Calculated properties

Compound  System  Method  Remark  Saddle-point energy relative to the isolated reactants [eV]  Transition-state energy relative to the adsorbed state [eV]  E_TS(inhibited) − E_TS(uninhibited), each at its best site [eV]  ΔE_r for forming the adsorbed products from the non-interacting reactants [eV]
amorphous SiO2 with 4.1 OH per 100 Å² of surface  reaction O-H* + RuO4 → O-RuO3(OH)* at a full inhibitor layer of acetic acid (bound by AcOH + OH* → C2H3O2* + H2O; 3.4 per nm²), slab cell with a surface area of 1.45 nm²  optB88-vdW//r2SCAN+rVV10  not checked against measurements; one patch of a glass that a learned potential made; the slab has a lower form  1.19  1.82  0.66  1.03